Within r²SCAN, a neutral missing barium atom in double perovskite Ba2ZnReO6 (40-atom cell, from the pure elements) (remark: doubtful) is found to have a formation energy E_f of 5.14 eV.
Within r2SCAN+D3(BJ)-ATM, a neutral magnesium-on-palladium antisite defect (site 3 of 4) in Ca3MgPd8 [Cm] (36-atom cell, from the pure elements) is found to have a formation energy E_f of -0.14 eV.
Within r2SCAN+SOC, a neutral N vacancy in Ti2PdN [P63/mmc] (32-atom cell, from the pure elements) is found to have a formation energy E_f of 4.30 eV.
A neutral missing bromine atom (site 3 of 3) in Li2TlMnBr6 [P-1] (30-atom cell, from the pure elements) was studied in HSE (remark: doubtful: it includes the strain energy of another functional's geometry), where its formation energy E_f equals 0.17 eV.